Relaxed structures from a DFT study of the reaction MoO2Cl2* → MoOCl2* + O* on Mo(321) precovered with 7.2 CO per nm²

They can include metastable forms and reference structures, such as a clean host or a free molecule. Learned potentials proposed many of the starting structures, and made any amorphous part.

A slab (C8Mo66O8), relaxed in rev-vdW-DF2 with the first 30 atoms held:
82
Lattice="9.9571 0 0 -1.9914 11.1768 0 0 0 25" pbc="T T F"
Mo 0 0 6
Mo 7.966 1.863 6
Mo 5.974 3.726 6
Mo 3.983 5.588 6
Mo 1.991 7.451 6
Mo 0 9.314 6
Mo 2.987 0.532 6.841
Mo 0.996 2.395 6.841
Mo 8.961 4.258 6.841
Mo 6.97 6.121 6.841
Mo 4.978 7.983 6.841
Mo 2.987 9.846 6.841
Mo 5.974 1.065 7.683
Mo 3.983 2.927 7.683
Mo 1.991 4.79 7.683
Mo 0 6.653 7.683
Mo 7.966 8.516 7.683
Mo 5.974 10.379 7.683
Mo 8.961 1.597 8.525
Mo 6.97 3.46 8.525
Mo 4.978 5.322 8.525
Mo 2.987 7.185 8.525
Mo 0.996 9.048 8.525
Mo -0.996 10.911 8.525
Mo 3.983 0.266 9.366
Mo 1.991 2.129 9.366
Mo 0 3.992 9.366
Mo 7.966 5.854 9.366
Mo 5.974 7.717 9.366
Mo 3.983 9.58 9.366
Mo 6.972 0.793 10.205
Mo 4.975 2.656 10.178
Mo 3.003 4.524 10.217
Mo 1.02 6.374 10.212
Mo -0.976 8.225 10.197
Mo 6.992 10.1 10.203
Mo 0.028 1.33 11.028
Mo 7.998 3.18 11.002
Mo 6.012 5.027 11.069
Mo 4.032 6.904 11.069
Mo 2.043 8.773 11.067
Mo 0.054 10.644 11.081
Mo 3.053 1.854 11.891
Mo 1.05 3.689 11.906
Mo 6.986 7.421 11.889
Mo 4.997 9.327 11.922
Mo 3.019 11.161 11.918
Mo -0.984 5.545 11.965
Mo 8.019 0.53 12.689
Mo 6.003 2.406 12.695
Mo 2.038 6.072 12.749
Mo 0.074 7.947 12.699
Mo 7.993 9.781 12.7
Mo 4.004 4.24 12.773
Mo 6.907 4.823 13.504
Mo 5.011 6.652 13.471
Mo 3.095 8.498 13.512
Mo 8.917 2.904 13.645
Mo 1.028 10.317 13.582
Mo 1 1.002 13.657
Mo 3.921 1.625 14.3
Mo 1.938 3.53 14.252
Mo 0.018 5.335 14.272
Mo 6.083 9.209 14.315
Mo 3.982 11.114 14.437
C 7.162 1.977 14.46
Mo 7.999 7.283 14.513
C 7.436 11.089 14.523
C -0.255 8.599 14.717
C 2.023 1.163 15.362
C -0.303 3.194 15.523
O 0.31 9.394 15.486
C 3.438 9.532 15.525
O 6.765 1.487 15.6
O 6.889 10.73 15.604
C 7.662 5.653 15.679
O 3.059 8.469 15.95
C 7.56 8.075 16.308
O 2.723 1.271 16.352
O 7.352 4.932 16.558
O -0.034 3.235 16.67
O 7.389 8.414 17.401
